[Sb(HO2)2(OH)4]⁻ dissolved in water, octahedral, singlet, ligand bound by 2 O, protonated at O ×2; ligand, in any protonation state: peroxide | ωB97M-V/SMD//B3LYP-D4 with no outer waters | ε_HOMO: -9.821 eV | ε_LUMO (orbital may be diffuse): 0.407 eV | ΔG_solv (implicit solvent): -306.4 kJ/mol | total dipole moment (COM origin): 7.15 D
isolated Mo adatom on Ta(110) with 25% Bi in the top layer | r²SCAN+rVV10 (remark: this method missed its lab check on metal adatoms; the added element's arrangement is assumed; one such structure, met by chance) | free-atom-referenced adsorption energy once the atom has entered or restructured the surface: -6.867 eV
clean Ir(111), ordered monolayer of the phosphonic acid C12H27O3P (R-PO(OH)2 → RPO3H* + ½ H2, R = dodecyl), 5.24 molecules per square nanometre, with 1 in the computational cell | r²SCAN+rVV10 on rev-vdW-DF2 geometries (remark: this kind of calculation missed its lab check; such changes were mostly too negative) | WF shift vs. uncoated substrate: -2.76 eV
gas-phase dissociative ionization e⁻ + SiCl(OEt) → Si(OEt)⁺ + Cl + 2 e⁻ | CCSD(T)//ωB97X-D3(BJ) (remark: not checked against measurements) | reaction threshold energy from thermochemistry at 0 K: 10.71 eV
gaseous TaClBr3⁻, triplet, anion of: tribromochlorotantalum | B2GP-PLYP-D3(BJ)//ωB97X-D3(BJ) (remark: the singlet is spin-contaminated, so the true gap is probably about twice this) | E_el(S = 0) − E_el(S = 1): 0.28 eV
Ge + Pd system (two neutral atoms in free space), CM-frame energies, classical scattering off the repulsive wall of the lowest electronic state found | scalar-relativistic Hartree-Fock (remark: not checked against measurements) | transport cross-section σ_tr at E = 100 eV: 4.39 Å² | transport cross-section σ_tr at E = 300 eV: 2.84 Å² | transport cross-section σ_tr at E = 1000 eV: 1.53 Å² | transport cross-section σ_tr at E = 3000 eV: 0.819 Å²
O vacancy close to the o-Hf0.5Zr0.5O2(100)/a-SiO2 heterointerface, interface 2, depth 4.6 Å into a-SiO2, 2 silicon neighbors | TASK (remark: one site in one model; one charge is only metastable; the same calculation in HSE06 missed its lab check) | trap energy above the o-Hf0.5Zr0.5O2 valence band maximum, +1/0 transition: -0.35 eV
4H-SiC, point defect Sr_{C}, site 2a, first coordination shell 4 × Si, average site–Si distance 1.89 Å | G0W0 from r²SCAN + r²SCAN relaxation energies (remark: a lower state may be missing; the host's gap may be too narrow; not converged with the cell's size; not checked against measurements) | charge-state transition level (2+/+) referenced to the VBM: 2.05 eV